Formula  System  Theory  Remark  Initial-state gallium 1s core-electron binding energy minus its mean value in the film without defects [eV]  Initial-state Ga 1s core-level binding energy shift relative to the same atom in the defect-free structure [eV]
non-crystalline Ga2O3  Ga atom (bonded to 4 O; 2.82 Å from the defect) at interstitial H (charge -1; as H on metal; nearest metals Ga at 1.5 Å, Ga at 2.2 Å, Ga at 2.7 Å, Ga at 2.8 Å and Ga at 2.9 Å)  r2SCAN  not checked against measurements; a learned potential made the glass; usually not the lowest form at this charge; without the cell's charged background, about 0.2 eV higher per unit of positive charge; with the core hole its sign may differ  0.39  -0.07